DFT results

clean (100) facet of Cu, reaction MoCl5 → MoCl5* (between the inhibitors) at a full inhibitor layer of butanethiol (bound by BuSH → C4H9S* + ½ H2; 5.9 per nm²), less one molecule per cell,, 1.01 nm² periodic slab, gas held at 10 Pa by transition-state theory on optB88-vdW//r2SCAN+rVV10 (remark: not checked against measurements; from a constrained structure, not a true saddle; the inhibitors move aside, over an unknown barrier; the reference layer relaxed to a lower form; the top may be a constrained point on the way into the layer; with estimated vibrations) => lg(k_rev/s⁻¹), T = 400 °C 7.0
amorphous SiO2 film surface with an areal OH density of 4.1/nm², (cyclopentadienyl)tris(dimethylamido)zirconium adsorbed on a full inhibitor layer of (dimethylamino)trimethylsilane (bound by SiMe3(NMe2) + H* → SiC3H9* + C2H7N; 2.8 per nm²), less one molecule per cell,, 1.45 nm² periodic slab, gas held at 10 Pa by transition-state theory on ωB97M-V//r2SCAN+rVV10 (remark: not checked against measurements; one patch of a glass that a learned potential made; the slab has a lower form; with estimated vibrations) => lg θeq for molecular adsorption at 250 °C, with no reactions considered -8.0
chlorinated monoclinic HfO2(-111), with 2.3 terminal Cl and 6.9 bridging Cl per nm², reaction Cl* + RuO4 → RuO4Cl* (bound by one of its O in the place of that Cl), 1.31 nm² cell, gas at 10 Pa by transition-state theory on ωB97M-V//r2SCAN+rVV10 (remark: r2SCAN+rVV10 missed its lab check on sticking probabilities; includes the strain of a crowded layer) => activation energy of the reaction from the adsorbed state, from the local Arrhenius slope at 250 °C 1.41 eV, log10 k_fwd (k_fwd in s⁻¹, adsorbed reactant) at 250 °C -2.6, log10 of the gross forward rate per site in s⁻¹ at 250 °C, not corrected for the reverse reaction -10.8
bare TiN(100), reaction SiC3H9* + Cl* → SiC2H6Cl* + CH3* at a full inhibitor layer of chlorotrimethylsilane (bound by SiMe3Cl → SiC3H9* + Cl*; 2.2 per nm²), 1.78 nm² cell by r2SCAN+rVV10 => Si–C separation at the saddle point for the bond that breaks 2.73 Å, lower limit on the imaginary-mode wavenumber at the TS 199 1/cm, ZPE correction to the barrier -0.07 eV
clean (110) facet of W, MoF6 adsorbed on a full inhibitor layer of (dimethylamino)trimethylsilane (bound by SiMe3(NMe2) → SiC5H14N* + ½ H2; 2.0 per nm²), less one molecule per cell,, 1.48 nm² periodic slab, gas held at 10 Pa by transition-state theory on r2SCAN+rVV10 (remark: not checked against measurements; with estimated vibrations) => lg θeq for molecular adsorption at 400 °C, with no reactions considered 0.0
clean (0001) facet of Ru, reaction [C6H6N]* + CoCp2 → C5H5* + [C6H6N]Co(C5H5)* (CoCp2 = bis(cyclopentadienyl)cobalt) at a full inhibitor layer of aniline (bound by aniline → C6H6N* + ½ H2; 1.9 per nm²), 1.57 nm² periodic slab, gas held at 10 Pa by transition-state theory on optB88-vdW//r2SCAN+rVV10 (remark: not checked against measurements; with estimated vibrations) => log10 k_fwd (k_fwd in s⁻¹, adsorbed reactant) at 250 °C 5.2
amorphous Si3N4 with 4.3 NH2 and 4.3 NH per nm², reaction N-H* + Ru(tmm)(CO)3 → N-Ru(CO)3(tmm·H)* (Ru(tmm)(CO)3 = tricarbonyl(trimethylenemethane)ruthenium) at a full inhibitor layer of pinacolborane (bound by HBpin + H* → BC6H12O2* + H2; 1.7 per nm²), 1.16 nm² cell by r2SCAN+rVV10 (remark: one patch of a glass that a learned potential made; the slab has a lower form) => Bader partial charge on the reacting N atom in the transition-state structure -1.56 e, Bader partial charge on the reacting H atom in the transition-state structure 0.41 e, Bader partial charge on the reacting Ru atom in the transition-state structure 0.93 e, Bader partial charge on the reacting C atom in the transition-state structure -0.10 e